Crystal & System & Functional & Remark & Thermochemical threshold energy at 0 K [eV] \\
\hline
gas-phase dissociative ionization e⁻ + SeMe(OSiMe3) → SeMe⁺ + OSiMe3 + 2 e⁻ & - & PBE0-D3(BJ)//ωB97X-D3(BJ) & not checked against measurements & 11.50 \\
gas-phase dissociative ionization e⁻ + SbMe2Ph → SbMePh + CH3⁺ + 2 e⁻ & - & CCSD(T)//ωB97X-D3(BJ) & not checked against measurements & 12.26 \\
gas-phase dissociative ionization e⁻ + SiF2(OtBu) → SiF2 + OtBu⁺ (rearranged) + 2 e⁻ & - & CCSD(T)//ωB97X-D3(BJ) & not checked against measurements & 8.91 \\
gas-phase dissociative ionization e⁻ + PdH(hfac) → PdH⁺ + hfac + 2 e⁻ & hfac: hexafluoroacetylacetonato & PBE0-D3(BJ)//ωB97X-D3(BJ) & not checked against measurements & 11.50 \\
the gas-phase dissociative electron attachment e⁻ + FeF(CO)3 → Fe(CO)3 + F⁻ & - & CCSD(T)//ωB97X-D3(BJ) & not checked against measurements; some of this molecule's thresholds have a large triples correction; a ground state's spin is unsure; spin-contaminated & 1.12 \\
gas-phase ion-pair formation e⁻ + CoEt(CO)4 → Co(CO)4⁻ + C2H5⁺ + e⁻ & - & r²SCAN-D4//ωB97X-D3(BJ) & not checked against measurements; the double hybrid and the other functionals disagree & 6.79 \\
gas-phase electron-attachment dissociation of ZrCl$_3$[N(SiMe3)2] into ZrCl$_3$ + [N(SiMe3)2]⁻ & hmds: bis(trimethylsilyl)amido & PBE0-D3(BJ)//ωB97X-D3(BJ) & not checked against measurements & 2.14 \\
gas-phase ion-pair formation e⁻ + TiCl3(hmds) → TiCl3⁻ + hmds⁺ (rearranged) + e⁻ & hmds: bis(trimethylsilyl)amido & PBE0-D3(BJ)//ωB97X-D3(BJ) & not checked against measurements & 7.26 \\